Computed values

vanadium(III) nitride [P-6m2, #187], interstitial Na diffusion; DFT-r2SCAN (remark: a structure wasn't relaxed in its final electronic state); net atomic charge of Na from Bader analysis, lowest-energy state: 0.77 e; m_Na, lowest-energy state: 0.04 μ_B; ground-state relaxation volume: 14.5 Å³; d_min(Na-V) in the lowest-energy configuration: 1.95 Å; d_min(Na-N) in the lowest-energy configuration: 2.11 Å